First-principles data

[DFT (PBEsol)] bare monoclinic HfO2(-111), band of the Hf-F stretch of F bonded to Hf and Mo (mixed with the Mo-F stretch of F bonded to Hf and Mo; the 2nd highest in wavenumber of 3 such; one mode per cell) at the reacting site after the step MoF6 → MoF5* + F*, 1.3 nm² cell (remark: other bonds also changed, which the equation doesn't show; the product may have lower forms): average length of the bonds undergoing the stretching vibration = 2.107 Å
[HSE06 + transition-state theory with a kT/h prefactor] N3≡Si• dangling bond near the Si3N4/Al0.25Ga0.75N polar-face interfaces, 1.0 Å into the amorphous Si3N4 from interface 2, the N face, (000-1), of Al0.25Ga0.75N against Si3N4, total charge 0, reaction: Si-H + HCl → Si-Cl + H2 (remark: one path at one site in one model; not checked against measurements): log10 of the forward rate constant (s⁻¹) from the ZPE-corrected barrier at 125 °C = 5.4, log10 of the forward rate constant (s⁻¹) from the ZPE-corrected barrier at 400 °C = 8.7, zero-point-corrected log10 of the reverse reaction rate in s⁻¹ at 125 °C = 3.8, zero-point-corrected log10 of the reverse reaction rate in s⁻¹ at 400 °C = 7.8
[HSE06 hybrid DFT] C (carbon) (space group Fd-3m), substitutional Sn dopant paired with a C vacancy, charge -1, spin 1/2, about C2h symmetry, nucleus: C with 4 C at 1.51 to 1.55 Å, 1.51 Å from the atom with the most spin, mean of 4 alike: isotropic ¹³C hyperfine coupling constant = -7.43 MHz, dipolar ¹³C hyperfine coupling constant T (A∥ = a_iso + 2T) = 0.50 MHz, net spin within the atom's Voronoi cell = -0.001 electrons, s-orbital spin population in the atom's PAW sphere = -0.001 electrons, Np↑ − Np↓ in the atom's PAW sphere = -0.004 electrons
[r²SCAN+rVV10] hydroxylated α-cristobalite SiO2(101) (single silanols, 4.9 OH/nm²), band of the antisymmetric deformation of CH3 bonded to C (2 modes per cell) at the reacting site after the step O-H* + Hf(MeCp)2Me(OMe) → O-Hf(MeCp)Me(OMe)* + MeCpH, 1.6 nm² surface cell (remark: such values missed their lab check in r2SCAN+rVV10; the product may have lower forms): ω_harm (intensity-weighted mean) = 1484 1/cm, harmonic wavenumber with deuterium substituted for hydrogen = 1059 1/cm
[HSE06 hybrid DFT] monoclinic ZrO2 (space group P21/c), vanadium (V, which isn't a vacancy) on Zr's site, charge -1, spin 1, about C1 symmetry, nucleus: O with 2 Zr at 2.03 to 2.11 Å and 1 V at 2.05 Å, 2.05 Å from the atom with the most spin: Np↑ − Np↓ in the atom's PAW sphere = 0.003 electrons
[r²SCAN-D4/SMD//B3LYP-D4] aqueous cleavage of the Si-O bond of Si(OH)3-OAs(OH)2 (a cluster model of arsenic-doped oxide) by HF with HCl, reactants plus 3 explicit H2O, preformed etchant complex conc. 1 M, associative mechanism (remark: this method missed its lab check; in ωB97M-V/SMD it lies below a neighboring minimum, so is no barrier from that side): TS2 free energy referenced to the free reactants (H-transfer step, T = 25 °C) = 26.8 kJ/mol, G(TS3, H transfer) − G(isolated reactants) at 25 °C = 29.7 kJ/mol
[optB88-vdW//rev-vdW-DF2] H2O_ad on the RhAl(110) facet terminated by both Al and Rh and already bearing AlCl at a surface density of 3.0 nm⁻², supercell area of 1.01 nm² (remark: the same calculation in rev-vdW-DF2 missed its lab check on clean surfaces; the search may have missed a lower arrangement of the layer): Ead (negative = bound) = -0.74 eV, adsorption energy difference from the bare surface (positive if weaker) = -0.19 eV
[PBE0-D3(BJ)//ωB97X-D3(BJ)] gas-phase electron-impact dissociative ionization of Nb(iPr)F4 to NbF4⁺ + iPr + 2 e⁻ (remark: not checked against measurements): 0 K thermochemical threshold energy = 10.21 eV
[LAK on r²SCAN geometries] amorphous Ga-Zn-O with Ga:Zn = 1:5, Zn atom (neighbours O at 1.97, 2.00 and 2.04 Å; H at 1.67 Å; nearest metal Zn at 2.83 Å; 1.67 Å from the defect) at an O vacancy holding one H (charge 0; as H on metal; the missing O was bonded to 1 Ga and 2 Zn; nearest metals Ga at 1.8 Å, Zn at 1.9 Å, Zn at 1.9 Å, Zn at 3.2 Å and Zn at 3.3 Å) (remark: a learned potential made the glass; it may ionize in a larger cell; this form is never the stable one in HSE06): s-orbital spin population in the atom's PAW sphere = -0.003 electrons, np↑ − np↓ within the atomic PAW sphere = 0.000 electrons, local d spin magnetization in the PAW sphere = 0.012 electrons
[rev-vdW-DF2] Mo(C6H6)2* → Mo(C6H6)* + C6H6* on tetragonal MoSi2(112) (Si-terminated) with 6.1 Cl/nm² preadsorbed, supercell area of 1.65 nm² (remark: this method missed its lab check on clean surfaces' barriers; the barrier may be too high, as the path starts above the reactants' lowest state; the surface itself rearranges; the layer rearranges into a higher form than its reference, and a lower one may exist; the search may have missed a lower arrangement of the layer; may include a further rebuilding of the surface; only an estimate, as no saddle converged): transition-state energy relative to the gas-phase reactant = 1.26 eV
[ωB97M-V/SMD//B3LYP-D4] F⁻-induced Si–O bond scission in Si(OSiH3)(CH3)2–OSiH3 (low-k SiCOH cluster model) in aqueous solution, 3 additional explicit water molecules, 1 M etchant, associative mechanism (remark: this method missed its lab check; the change with temperature is unreliable): effective activation Gibbs energy at 80 °C (maximum rise above the lowest preceding minimum, reactants included) = 94.5 kJ/mol, log10(k_Eyring/s⁻¹) per bond at 80 °C with 1 mol/L etchant = -1.1
[HSE06 on r²SCAN geometries] amorphous multicomponent oxide with In, Ga and Zn cations in a mole ratio of 2:1:3, O atom (bonded to 1 In, 1 Ga and 2 Zn; 3.70 Å from the defect) at an O vacancy with two H 3.6 and 3.9 Å away (charge +2; as one H on metal and a hydroxyl; the missing O was bonded to 1 In and 3 Zn; the metals nearest to the vacant site are Zn at 1.7 Å, Zn at 2.2 Å, Zn at 2.2 Å, In at 2.5 Å and Zn at 3.0 Å) (remark: such values missed their lab check; a learned potential made the glass): ¹⁷O quadrupolar coupling constant C_Q = -3.24 MHz
[DD-PBE0 on r²SCAN geometries] interstitial Co in amorphous HfAl2O5, q = -1, midgap Fermi level, mean over the most stable site in each supercell (remark: not checked against measurements; a learned potential made the glass; the glass settled further in some cells): solution energy relative to a free Co atom = 1.01 eV
[HSE06 hybrid DFT] O_i defect in amorphous In-Ga oxide, cation ratio In:Ga = 1:1, site where the 0 charge state forms a peroxide anion, one O coordinated to three In at 2.26, 2.31 and 2.41 Å, the other to two In at 2.16 and 2.30 Å (remark: a learned potential made the glass; not checked against measurements, and a related check on crystals missed; one site in one model): (0/2-) level relative to the valence band maximum = 1.46 eV
[HSE06-D3(BJ)//r²SCAN+rVV10] H-terminated Si(001)-(2×1) under +3.0% biaxial strain, neutral N atom on Si's site, 2.51 nm² supercell (remark: r2SCAN+rVV10 missed its lab check; includes a rearrangement of the surface; its electronic state is in doubt; the dopant has lost some of that site's bonds): segregation energy from the ninth to the third atomic layer (between the dimer rows), negative if favourable = 0.29 eV
[HSE06-D3(BJ)//r²SCAN+rVV10] hydroxylated α-Al2O3(0001) surface (15.3 bridging OH nm⁻²), reaction (O)2AlEt* + H2O → (O)2Al(OH)* + C2H6 (co-reactant's ligand exchange; following O-H* + AlEt3 → O-AlEt2* + C2H6 and then O-H* + O-AlEt2* → (O)2AlEt* + C2H6; the grafted Al is bonded to two O and one OH of the surface), 1.37 nm² supercell (remark: not checked against measurements): pre-reaction adsorption energy, negative when bound = -0.63 eV, reaction energy with both reactants and products at infinite separation = -1.45 eV, energy of reaction from isolated reactants to adsorbed products, before any product desorbs = -1.74 eV, energy required to desorb the gaseous product = 0.29 eV
[HSE06 hybrid DFT] GaAs (gallium arsenide), Si dopant on a Ga site paired with the H interstitial, charge-state-specific ground-state geometry: relaxation volume in charge state 0 = -1.5 Å³, rate of change of formation energy with (001) in-plane biaxial tensile strain at charge 0 = 8 meV/%, strain derivative of the defect formation energy for uniaxial stress along [110] (tensile strain positive), charge state 0, minimum over defect orientations = 1 meV/%, strain sensitivity of the defect formation energy under [110] uniaxial tensile stress, signed maximum over orientations (q = 0) = 6 meV/%
[harmonic transition-state theory on r²SCAN+rVV10//rev-vdW-DF2] reaction Ru(C6H6)(chd)* → Ru(chd)* + C6H6* on Ru(0001) precovered with 7.5 CO per nm², 1.59 nm² cell, chd: 1,3-cyclohexadiene (remark: the same calculation in rev-vdW-DF2 missed its lab check on clean surfaces' barriers; the path may rise further; only an estimate, as no saddle converged; may be too fast, as any rise to the separated fragments isn't counted): log10 k_fwd (s⁻¹) at 200 °C = 3.0, log10 k_fwd (s⁻¹) at 300 °C = 4.6, log10 k_fwd (s⁻¹) at 400 °C = 5.7
[transition-state theory on r²SCAN+rVV10 with PBEsol's prefactor] one Al adatom at the triangular-microfaceted B step of the Pd(111) surface (remark: this method missed its lab check on barriers; the adatom is metastable, as it's lower once it enters or rearranges the surface; the slab's magnetism may be an artefact; the prefactor is assumed, and may be tenfold off): rate constant k(25 °C) per path for descent of the step by the exchange mechanism = 8.4e+10 s⁻¹, rate constant k(100 °C) per path for descent of the step by the exchange mechanism = 1.8e+11 s⁻¹
[HSE06 on r²SCAN+rVV10 geometries] Be-doped polar orthorhombic Hf0.5Zr0.5O2 (Pca2₁) with Be on 3.12% of cation sites and charge-compensating vacancies on 1.56% of O sites, (111) film with εxx = εyy = 0% in the film plane, one Zr16Hf15BeO63 SQS supercell, homogeneous reversal, former spacer layers carrying the polarization afterwards and former polar layers acting as spacers: theoretical bandgap energy (at the transition state) = 5.68 eV
[ωB97M-V/SMD//B3LYP-D4 with no outer waters] aqueous conversion of [Ru(NH3)3(H2O)4]⁴⁺ (capped trigonal prismatic, singlet) to [Ru(NH3)3(H2O)3]⁴⁺ (octahedral, triplet), H₂O(l) used to balance the equation (remark: not checked against measurements): standard Gibbs free energy change at 25 °C = -20.1 kJ/mol
[optB86b-vdW on r²SCAN geometries] Pd2Si (space group P-62m), La migration by the vacancy mechanism, on Pd's site, paired with a vacancy of Pd, rich limits set by the pure elements or spontaneous vacancies, ignoring other compounds (remark: the same calculation in r2SCAN missed its lab check; the whole cell distorts, so it may depend on the cell's size; diffusion in real samples may be far faster): Pd-rich activation energy for diffusion via equilibrium vacancies = 2.42 eV, Si-rich activation energy for diffusion via equilibrium vacancies = 1.41 eV
[r²SCAN with semicore states] amorphous Ga-Zn-O with Ga:Zn = 5:1, Zn atom (bonded to 5 O at 1.91 to 2.23 Å), defect-free quenched configuration #7 (remark: such values missed their lab check; a learned potential made the glass): ⁶⁷Zn NQCC (C_Q) = 37.6 MHz
[r2SCAN meta-GGA] amorphous In-Zn oxide (In:Zn = 1:3), O atom (neighbours Zn at 1.97 Å (which has 4 O), In at 2.04 Å (4 O), In at 2.10 Å (6 O); 2.36 Å from the defect) at interstitial H (charge -1; as H on metal; nearest metals Zn at 1.6 Å, Zn at 1.7 Å, Zn at 2.0 Å, Zn at 2.6 Å and Zn at 3.4 Å) (remark: not checked against measurements; a learned potential made the glass; usually not the lowest form at this charge; without the cell's charged background, about 0.2 eV higher per unit of positive charge; with the core hole its sign may differ): initial-state O 1s core-level shift (CLS) from the mean O binding energy in the defect-free film = -0.50 eV, initial-state contribution to the O 1s binding energy shift, referenced to the same atom with no defect present = -0.74 eV